compound & case & method & remark & Bader charge on Al in the ground state [e] & final-state partial charge on Al from Bader analysis, including the charge of the core hole [e] \\
\hline
bare amorphous Al2O3 & surface Al atom (bonded to 3 O, and to Br of the adsorbate; 0.1 Å below the adsorbate-free surface's top heavy atom) beside reacted HBr (split into Br (on Al) and H (on O)), coverage 0.90 per nm² & r²SCAN on r²SCAN+rVV10 geometries & one small patch, and a learned potential made the glass; other products may be lower & 2.44 & 2.77 \\